Calculated properties

| compound | symmetry | theory | result |
|---|---|---|---|
| alpha-NaOH | - | r2SCAN+rVV10 | mean Bader charge on sodium atoms 0.87 e; mean Bader charge on oxygen atoms -1.37 e; mean Bader charge on hydrogen atoms 0.50 e |
| SrAg2Si2 (strontium silver silicide) | P4/nmm | DFT (r2SCAN) | mean Bader charge on strontium atoms 1.40 e; mean Bader charge on silver atoms -0.51 e; mean Bader charge on silicon atoms -0.19 e |
| Li4AlOsO6 (lithium aluminum osmium oxide) | C2 | DFT (r2SCAN) | mean Bader charge on lithium atoms 0.90 e; mean Bader charge on aluminum atoms 2.58 e; mean Bader charge on osmium atoms 2.27 e; mean Bader charge on oxygen atoms -1.41 e |
| intermetallic Zr5AlPb3 | P6_3/mcm | DFT (r2SCAN) | mean Bader charge on zirconium atoms 1.05 e; mean Bader charge on aluminum atoms -0.87 e; mean Bader charge on lead atoms -1.46 e |
| Y2HgS4 (yttrium mercury sulfide) | Fd-3m | r2SCAN+rVV10 | mean Bader charge on yttrium atoms 2.03 e; mean Bader charge on mercury atoms 0.69 e; mean Bader charge on sulfur atoms -1.19 e |
| Ga3ZnON3 | P1 | DFT (r2SCAN) | mean Bader charge on zinc atoms 1.16 e; mean Bader charge on gallium atoms 1.69 e; mean Bader charge on oxygen atoms -1.33 e; mean Bader charge on nitrogen atoms -1.64 e |
| AgScS2 (silver scandium sulfide) | P-3m1 | DFT (r2SCAN) | mean Bader charge on silver atoms 0.50 e; mean Bader charge on scandium atoms 1.85 e; mean Bader charge on sulfur atoms -1.17 e |
| Y2Pd4Pt2B (yttrium palladium platinum boride) | I4/mmm | DFT (r2SCAN) | mean Bader charge on yttrium atoms 1.82 e; mean Bader charge on palladium atoms -0.49 e; mean Bader charge on platinum atoms -0.97 e; mean Bader charge on boron atoms 0.27 e |
| CuGaTiSe3 (copper gallium titanium selenide) | Cmcm | DFT (r2SCAN) | mean Bader charge on copper atoms 0.34 e; mean Bader charge on gallium atoms 0.64 e; mean Bader charge on titanium atoms 1.69 e; mean Bader charge on selenium atoms -0.89 e |
| LaCoF5 | C2/c | r2SCAN+U | mean Bader charge on lanthanum atoms 2.39 e; mean Bader charge on cobalt atoms 1.56 e; mean Bader charge on fluorine atoms -0.79 e |
| intermetallic Mg3Rh2Ag | Cmmm | DFT (r2SCAN) | mean Bader charge on magnesium atoms 1.58 e; mean Bader charge on rhodium atoms -1.82 e; mean Bader charge on silver atoms -1.09 e |
| HgCu2Ba4Tl2O10 | I4/mmm | r2SCAN+U | mean Bader charge on thallium atoms 1.40 e; mean Bader charge on barium atoms 1.56 e; mean Bader charge on copper atoms 1.10 e; mean Bader charge on mercury atoms 0.67 e; mean Bader charge on oxygen atoms -1.19 e |
| C7H6Cu2I2N2 | P2_1/c | r2SCAN+rVV10 | mean Bader charge on copper atoms 0.40 e; mean Bader charge on carbon atoms 0.26 e; mean Bader charge on nitrogen atoms -1.32 e; mean Bader charge on hydrogen atoms 0.14 e; mean Bader charge on iodine atoms -0.42 e |
| GdCo5 | P6/mmm | DFT (r2SCAN) | mean Bader charge on gadolinium atoms 1.47 e; mean Bader charge on cobalt atoms -0.29 e |
| LaNi2Al10 | Cmcm | DFT (r2SCAN) | mean Bader charge on lanthanum atoms 1.18 e; mean Bader charge on nickel atoms -2.11 e; mean Bader charge on aluminum atoms 0.30 e |
| Ba2SrBiO6 | P21/c | DFT (r2SCAN) | mean Bader charge on barium atoms 1.59 e; mean Bader charge on strontium atoms 1.60 e; mean Bader charge on bismuth atoms 2.59 e; mean Bader charge on oxygen atoms -1.23 e |